With r2SCAN with HSE06 band edges, we obtain for interstitial H in Ag2Al2TeS3 (C2) a ZPL (e⁻ capture at q = 0) of 1.42 eV, a Franck-Condon shift dFC for capture of an electron by a center of charge 0 of 0.44 eV, an average phonon energy for electron capture in charge state 0 of 93 meV, a classical CC-diagram barrier to nonradiative electron trapping by a defect of charge 0 of 0.54 eV, a PL band maximum ħω_max for radiative capture of a CBM electron in charge state 0 of 0.97 eV and a photoluminescence linewidth at room temperature for recombination of a conduction-band electron with the defect in charge state 0 of 0.49 eV.
Calculations on the silicon–vacancy complex (Si_Ge–v_Ge) in rutile GeO₂ (No. 136) with hybrid DFT (HSE06) (remark: the host may rearrange around Si_Ge–v_Ge(0); Si_Ge–v_Ge can rearrange into a lower defect) yield a transition level (0/2−) above Ev of 1.61 eV and a transition level (0/2−) below Ec of 2.13 eV.
With r2SCAN with HSE06 band edges, we obtain for a fluorine substitutional on oxygen in trigonal ScAlTeO₆ (No. 163) (remark: further charges may be stable) a full width at half maximum of the emission band at room temperature for hole capture at charge -1 of 0.73 eV.
With DFT (r2SCAN), we obtain for the (100) surface of Gd8Sn3O8 (C2/m) (ending in Sn over O) an electron work function of 3.3 eV.